Simulation summary

MACE-MPA-0 (machine-learned potential) gives TiNi3-type ThPd3 (space group P6_3/mmc) a bulk modulus of 146 GPa.

SevenNet-l3i5 (machine-learned potential) gives ordered Sn0.75Si0.25 (space group P-4m2) a bulk modulus of 43 GPa.

GGA-PBE predicts that RuNiSi2 (ruthenium nickel silicide) (space group Pmn2_1) has a bulk modulus of 195 GPa.

PET-MAD-S 1.6+D3(BJ) (machine-learned potential) predicts that ordered AlP0.75As0.25 (space group I2_12_12_1) has a bulk modulus of 79 GPa.

MACE-MPA-0 (machine-learned potential) gives BaTeO4 (space group I41/a) a bulk modulus of 57 GPa.

MACE-MPA-0+D3(BJ) (machine-learned potential) gives Cd2AsCl (space group P3m1) (remark: doubtful: it relaxed to a cell whose proportions differ from the given one's by over 8%) a bulk modulus of 32 GPa.

MACE-MPA-0 (machine-learned potential) predicts that InGaScAlO6 (space group Cm) has a bulk modulus of 141 GPa.

GGA-PBEsol predicts that intermetallic Ti2RuAl (space group P4/mmm) has a bulk modulus of 161 GPa.

PET-MAD-S 1.6 (machine-learned potential) gives Li3TlTeSe2 (space group P4/mmm) a bulk modulus of 33 GPa.

GGA-PBE gives AgInTe2 (space group P-4m2) a bulk modulus of 38 GPa. In the lab, AgInTe2 (chalcopyrite, I-42d) shows a bulk modulus of 29.6 GPa.

optB88-vdW gives Al2AsSb (space group Cm) a bulk modulus of 56 GPa.

PET-MAD-S 1.6 (machine-learned potential) gives In3Al2AsSb4 (space group Cm) a bulk modulus of 48 GPa.

MACE-MPA-0 (machine-learned potential) gives Zr2Nb3SiCN3 (space group Cm) (remark: doubtful: it relaxed to a cell whose proportions differ from the given one's by over 8%) a bulk modulus of 213 GPa.

MACE-MPA-0 (machine-learned potential) gives intermetallic Mo12CoPtAl2 (space group Fm-3) a bulk modulus of 250 GPa.

PET-OMat-S (machine-learned potential) gives TiPdSi2 (space group P21/m) a bulk modulus of 138 GPa.

PET-MAD-S 1.6 (machine-learned potential) gives Y2Sc3N5 (yttrium scandium nitride) (space group Immm) a bulk modulus of 167 GPa.

SevenNet-0 (machine-learned potential) predicts that Ca8BiSb3O2 (space group Amm2) has a bulk modulus of 45 GPa.

PET-MAD-S 1.6 (machine-learned potential) gives InBGaAl2P5 (space group R3m) a bulk modulus of 85 GPa.

PET-MAD-S 1.6 (machine-learned potential) gives GaAl2AsSb2 (space group Imm2) a bulk modulus of 55 GPa.

PET-OMat-S (machine-learned potential) predicts that In2CS (space group R3m) has a bulk modulus of 63 GPa.

r²SCAN+D4 gives ordered AlTe0.5Se0.5 (space group P-6m2) a bulk modulus of 26 GPa.

PET-OMAD-S (machine-learned potential) gives GaBP2 (space group R3m) a bulk modulus of 109 GPa.

SevenNet-0 (machine-learned potential) predicts that ordered MgSi0.5Ge0.5O3 (space group Cm) has a bulk modulus of 105 GPa.

LDA predicts that ordered HfNCl0.5Br0.5 (space group R3m) has a bulk modulus of 63 GPa.